Computed values

crystal	system	theory	remark	result
Ge(100)-(2×1), with one Br on each dimer atom	etch step (*Ge)GeBr3 + HBr(g) → *GeH + GeBr4(g) (HBr breaking the last Ge-Ge back bond; once the site has reacted with 2 HBr), 1.28 nm² cell	r2SCAN+rVV10	includes the strain of a crowded layer; its k-points omit Γ, so the gap may be too wide; may include the relief of strain in an etched pit	highest occupied level of the slab (after the step, with any gaseous product gone, relative to vacuum) -6.05 eV; lowest unoccupied level of the slab (after the step, with any gaseous product gone, relative to vacuum) -4.65 eV
dimerized Si0.5Ge0.5(100)-(2×1) with all dimer atoms singly capped by chlorine	etch step (*Si)SiCl3 + *Ge-Cl → *Si-*Ge + SiCl4(g), where the two that stay were already bonded before the step (SiCl4 leaving, with a neighbour's Cl; once the site has reacted with 2 Cl2), site: Si, initial bonds (Å): Cl 2.05, Cl 2.05, Cl 2.06, Si 2.46, bond broken: 2.46 Å, cell area: 1.22 nm²	r2SCAN+rVV10	includes the strain of a crowded layer; its k-points omit Γ, so the gap may be too wide; one random arrangement of the alloy	highest occupied level of the slab (before the step, relative to vacuum) -6.35 eV; lowest unoccupied level of the slab (before the step, relative to vacuum) -4.72 eV
a-SiO2 at a surface coverage of 4.1 OH/nm²	reaction O-H* + O-BH2* → (O)2BH* + H2 (later ligand exchange; following O-H* + BH3 → O-BH2* + H2; the grafted B is bonded to one O and one OH of the surface), cell area 1.45 nm²	r2SCAN+rVV10	one patch of a glass that a learned potential made	highest occupied level of the slab (before the step, relative to vacuum) -7.54 eV; lowest unoccupied level of the slab (before the step, relative to vacuum) -1.88 eV; change in the cell's outward dipole (at the transition state, from the surface before the step) 0.06 e Å
(111) surface of silicon with every outermost atom terminated by a single hydrogen atom	etch step (*Si)GeCl3 + HF(g) + H2O(g) → *SiH + GeCl3F(g) + H2O(g) (HF breaking the last Ge-Si back bond, with H2O as the proton's relay), cell area 1.15 nm²	r2SCAN+rVV10	its k-points omit Γ, so the gap may be too wide	highest occupied level of the slab (before the step, relative to vacuum) -5.73 eV; lowest unoccupied level of the slab (before the step, relative to vacuum) -4.30 eV; highest occupied level of the slab (after the step, with any gaseous product gone, relative to vacuum) -5.05 eV
(10-10)-oriented AlN with one Al–OH bond per surface Al and one N–H bond per surface N	etch step *Al + *OH + HF(g) + H2O(g) → *Al-F + H2O(g) + H2O(g) (HF turning OH into H2O, with H2O as the proton's relay), cell area 0.93 nm²	r2SCAN+rVV10	the surface is metastable, as it has a lower form	highest occupied level of the slab (after the step, with any gaseous product gone, relative to vacuum) -7.17 eV; lowest unoccupied level of the slab (after the step, with any gaseous product gone, relative to vacuum) -2.07 eV; change in the cell's outward dipole (after the step, with any gaseous product gone, from the surface before the step) -0.11 e Å
fluorinated w-ZnO(10-10) bearing 11.9 F per nm²	etch step *ZnF2 + HCl(g) → *ZnF2-Cl + H (on 1 O), where Cl is shared with Zn (HCl splitting its H-Cl bond), cell area 1.34 nm²	r2SCAN+rVV10	the surface is metastable, as it has a lower form	highest occupied level of the slab (before the step, relative to vacuum) -7.96 eV; lowest unoccupied level of the slab (before the step, relative to vacuum) -6.21 eV; change in the cell's outward dipole (with the products adsorbed, from the surface before the step) 0.09 e Å
hydroxylated hexagonal La2O3(0001), with 10.0 OH per nm²	etch step *La + *OH + HF(g) → *La-F + H2O(g) (HF turning OH into H2O), cell area 1.20 nm²	r2SCAN+rVV10	the surface has many forms, and lower ones may exist; the surface is metastable, as it has a lower form	highest occupied level of the slab (before the step, relative to vacuum) -4.61 eV; lowest unoccupied level of the slab (before the step, relative to vacuum) -0.85 eV; highest occupied level of the slab (after the step, with any gaseous product gone, relative to vacuum) -4.63 eV; lowest unoccupied level of the slab (after the step, with any gaseous product gone, relative to vacuum) -0.86 eV
amorphous Si3N4 slab bearing 4.3 NH2 and 4.3 NH per square nanometer of surface	etch step (*N)2SiF2 + HF(g) + NH3(g) → (*N)SiF3 + *NH + NH3(g) (HF breaking the Si-N back bond, with NH3 as the proton's relay; once the site has reacted with 1 HF; the site also has a dative bond to *NH), at the Si that starts bonded to F at 1.64, F at 1.68, N at 1.86, N at 1.96 and N at 1.96 Å, whose 1.86 Å bond breaks, 1.16 nm² cell	r2SCAN+rVV10	one patch of a glass that a learned potential made; one site of one small amorphous model; the surface is metastable, as it has a lower form	highest occupied level of the slab (before the step, relative to vacuum) -5.22 eV; lowest unoccupied level of the slab (before the step, relative to vacuum) -1.50 eV
unpassivated β-Ga2O3 (010) surface	etch step *Ga + *OH + HF(g) → *Ga-F + H2O(g) (HF turning OH into H2O; once the site has reacted with 1 HF), cell area 1.37 nm²	r2SCAN+rVV10	the surface is metastable, as it has a lower form	highest occupied level of the slab (after the step, with any gaseous product gone, relative to vacuum) -6.71 eV; lowest unoccupied level of the slab (after the step, with any gaseous product gone, relative to vacuum) -4.83 eV; change in the cell's outward dipole (after the step, with any gaseous product gone, from the surface before the step) -0.13 e Å
hydroxylated m-ZrO2(-111) slab carrying 2.3 terminal OH, 2.3 bridging OH and 2.3 H2O per square nanometre	reaction O-H* + Si2Cl6 → O-Si(SiCl3)Cl2* + HCl (first ligand exchange; SiCl3 = trichlorosilyl), cell area 1.33 nm²	r2SCAN+rVV10	-	highest occupied level of the slab (before the step, relative to vacuum) -6.65 eV; lowest unoccupied level of the slab (before the step, relative to vacuum) -2.17 eV
clean AlAs(001) c(4×4)β	reaction GaCl(g) → GaCl* (adsorption of a growth species), cell area 1.28 nm²	r2SCAN+rVV10	a bond of the slab itself opens; its k-points omit Γ, so the gap may be too wide	highest occupied level of the slab (before adsorption, relative to vacuum) -5.33 eV; lowest unoccupied level of the slab (before adsorption, relative to vacuum) -4.16 eV; highest occupied level of the slab (with the molecule adsorbed, relative to vacuum) -5.43 eV; lowest unoccupied level of the slab (with the molecule adsorbed, relative to vacuum) -4.65 eV
clean In0.5Ga0.5As(110)	etch step *InF + HF(g) → *InF-F + H (on 1 As) (HF splitting its H-F bond; once the site has reacted with 1 HF), cell area 1.46 nm²	r2SCAN+rVV10	its k-points omit Γ, so the gap may be too wide; the alloy is an ordered stand-in	highest occupied level of the slab (before the step, relative to vacuum) -5.64 eV; lowest unoccupied level of the slab (before the step, relative to vacuum) -3.98 eV
hydroxylated α-Al2O3(0001), with 15.3 bridging OH per nm²	reaction O-Ti(OiPr)3* + H2O → O-Ti(OH)(OiPr)2* + iPrOH (co-reactant's ligand exchange; following O-H* + Ti(OiPr)4 → O-Ti(OiPr)3* + iPrOH; the grafted Ti is bonded to one O and two OH of the surface), cell area 1.37 nm²	r2SCAN+rVV10	-	highest occupied level of the slab (before the step, relative to vacuum) -5.88 eV; lowest unoccupied level of the slab (before the step, relative to vacuum) -1.59 eV; change in the cell's outward dipole (at the transition state, from the surface before the step) -0.08 e Å
bare GaP (110) surface	reaction PH2C(CH3)3(g) → PHC(CH3)3* + H* (dissociative adsorption; PHC(CH3)3 goes to the Ga atom and H to the P atom) at two bonded surface atoms (bare Ga and bare P), cell area 1.25 nm²	r2SCAN+rVV10	its k-points omit Γ, so the gap may be too wide	highest occupied level of the slab (before the step, relative to vacuum) -5.79 eV; lowest unoccupied level of the slab (before the step, relative to vacuum) -3.92 eV
hydroxylated monoclinic HfO2(001), with 7.6 bridging OH per nm²	reaction O-H* + (O)2Zr(NMe2)2* → (O)3Zr(NMe2)* + HNMe2 (later ligand exchange; following O-H* + Zr(NMe2)4 → O-Zr(NMe2)3* + HNMe2 and then O-H* + O-Zr(NMe2)3* → (O)2Zr(NMe2)2* + HNMe2; the grafted Zr is bonded to three O of the surface), 1.06 nm² cell	r2SCAN+rVV10	-	highest occupied level of the slab (before the step, relative to vacuum) -5.07 eV; lowest unoccupied level of the slab (before the step, relative to vacuum) -1.59 eV; change in the cell's outward dipole (at the transition state, from the surface before the step) -0.40 e Å
bare InP (110) surface	reaction Ga(C2H5)3(g) → Ga(C2H5)2* + C2H5* (dissociative adsorption; Ga(C2H5)2 goes to the P atom and C2H5 to the In atom) at two bonded surface atoms (bare In and bare P), cell area 1.47 nm²	r2SCAN+rVV10	its k-points omit Γ, so the gap may be too wide	highest occupied level of the slab (before the step, relative to vacuum) -5.61 eV; lowest unoccupied level of the slab (before the step, relative to vacuum) -3.66 eV
hydroxylated rutile SnO2(110), with 4.7 terminal OH and 4.7 bridging OH per nm²	etch step *Sn + *OH + HCl(g) + H2O(g) → *Sn-Cl + H2O(g) + H2O(g) (HCl turning OH into H2O, with H2O as the proton's relay), cell area 1.29 nm²	r2SCAN+rVV10	sensitive to the slab's thickness	highest occupied level of the slab (before the step, relative to vacuum) -7.49 eV; lowest unoccupied level of the slab (before the step, relative to vacuum) -5.20 eV; highest occupied level of the slab (after the step, with any gaseous product gone, relative to vacuum) -7.62 eV; lowest unoccupied level of the slab (after the step, with any gaseous product gone, relative to vacuum) -5.41 eV
H-saturated diamond(111) with every topmost C atom capped by one H	etch step F2(g) → 2 F (near the surface, with no covalent bond to it), with none of the surface's bonds parted, where those two aren't free atoms, but lie 2.0 Å apart as the molecule's anion (the first reaction of F2 near the C-C back bond of (*C)3CH), cell area 0.88 nm²	r2SCAN+rVV10	its k-points omit Γ, so the gap may be too wide	highest occupied level of the slab (before the step, relative to vacuum) -3.98 eV; lowest unoccupied level of the slab (before the step, relative to vacuum) -0.59 eV
amorphous Si2N2O with surface concentrations [NH2] = 1.7 nm⁻², [OH] = 3.4 nm⁻² and [NH] = 3.4 nm⁻²	etch step (*O)Si(OH)3 + H2O(g) + H2O(g) → *OH + H2O(g) + Si(OH)4(g) (H2O breaking the last Si-O back bond, with a second H2O as the proton's relay; once the site has reacted with 2 H2O), initial d(Si-O) = 1.62, 1.62, 1.63, 1.63 Å at the reacting Si, 1.62 Å bond broken, cell area 1.18 nm²	r2SCAN+rVV10	one patch of a glass that a learned potential made; one site of one small amorphous model; the surface is metastable, as it has a lower form	highest occupied level of the slab (before the step, relative to vacuum) -5.84 eV; lowest unoccupied level of the slab (before the step, relative to vacuum) -1.36 eV; change in the cell's outward dipole (at the transition state, from the surface before the step) 0.01 e Å; Hirshfeld charge of the reacting Si atom (at the transition state) 0.51 e
GaN (10-10) facet with one Ga–NH2 bond per top Ga and one N–H bond per top N	reaction N-H* + SiH3(NiPr2) → N-SiH3* + HNiPr2 (first ligand exchange), cell area 0.99 nm²	r2SCAN+rVV10	-	highest occupied level of the slab (before the step, relative to vacuum) -5.09 eV; lowest unoccupied level of the slab (before the step, relative to vacuum) -2.53 eV; highest occupied level of the slab (after the step, with any gaseous product gone, relative to vacuum) -5.34 eV; lowest unoccupied level of the slab (after the step, with any gaseous product gone, relative to vacuum) -2.76 eV